ScGaSe2O6F2 (Pm)
functional: optB88-vdW
remark: doubtful
directional harmonic mean hole mass ⟨1/m$_h$*⟩⁻¹: 2.215 mₑ

LuHOSe (P21/m)
functional: r²SCAN+D3(BJ)
remark: doubtful
directional harmonic mean hole mass ⟨1/m$_h$*⟩⁻¹: 0.764 mₑ

trigonal HfSnPtS$_6$ (P3m1)
functional: LDA
directional harmonic mean hole mass ⟨1/m$_h$*⟩⁻¹: 1.300 mₑ

rhombohedral Sr$_3$Zn$_3$Bi$_2$AsH$_3$ (R3)
functional: LDA
directional harmonic mean hole mass ⟨1/m$_h$*⟩⁻¹: 0.226 mₑ
G$_{Hill}$: 36.80 GPa
aggregate Young's modulus Y (VRH): 90.49 GPa
ω$_{max}$(Γ) of the simulation cell: 1261 cm^-1
VRH Poisson's ratio: 0.230
longitudinal sound velocity v$_l$ (polycrystalline): 3.951 km s⁻¹

Rb2AgCl7 (I4/mmm)
functional: PBEsol
remark: doubtful
directional harmonic mean hole mass ⟨1/m$_h$*⟩⁻¹: 0.657 mₑ

orthorhombic BaYAgSTeSe (Cmc2$_1$)
functional: r2SCAN
directional harmonic mean hole mass ⟨1/m$_h$*⟩⁻¹: 0.460 mₑ
G$_{Hill}$: 26.86 GPa
aggregate Young's modulus Y (VRH): 67.58 GPa
ω$_{max}$(Γ) of the simulation cell: 239.7 cm^-1
excess enthalpy over a mechanical mixture of Cmcm BaYAgSSe$_2$ and Cmcm BaYAgSTe$_2$: 6.559 meV atom⁻¹
VRH Poisson's ratio: 0.258

Zn7Se6Te (Imm2)
functional: r²SCAN+D3(BJ)-ATM
directional harmonic mean hole mass ⟨1/m$_h$*⟩⁻¹: 0.340 mₑ

orthorhombic HgTa$_2$O$_6$ (Imm2)
functional: AM05
directional harmonic mean hole mass ⟨1/m$_h$*⟩⁻¹: 2.228 mₑ